DFT results

formula & space group & case & method & remark & result \\
\hline
monoclinic CuHg$_2$AlSe$_3$S & Cm & - & DFT (r2SCAN) & doubtful: the gap is so narrow that the bands may be inverted & conduction-band effective mass 0.06 m0 \\
rhombohedral InGa$_4$P$_2$Sb$_3$ & R3m & at 4 gigapascals & DFT (PBEsol) & - & lowest Γ-point phonon frequency excluding acoustic modes (imaginary reported as negative) 30.31 cm-1 \\
Cs2LiAlH6 & P-3m1 & - & DFT (PBEsol) & - & Debye temperature from elastic wave velocities 270.6 K \\
rhombohedral CdGaSbTe & R3m & - & DFT (PBEsol) & - & lowest Γ-point phonon frequency excluding acoustic modes (imaginary reported as negative) 33.66 cm-1 \\
rhombohedral Na$_2$SiSeO$_6$ & R3 & - & r2SCAN+D4 & - & atomic volume 10 Å³ per atom \\
Zr2Bi & I4/mmm & on the lattice of Ti2Bi & r2SCAN+rVV10 & - & N(E) within ~0.2 eV of E$_F$ 0.766 states/eV per atom \\
rhombohedral NaYBi$_2$O$_6$ & R3 & lattice parameters set to NaScBi$_2$O$_6$ values & hybrid DFT (HSE06) & - & calculated lowest direct band-gap energy E$_{dir}$ 2.187 eV \\
Zr2WTiSi4 & Pm & - & DFT (LDA) & doubtful: it includes the strain energy of another functional's geometry & ΔE$_f$ -0.7 eV/atom \\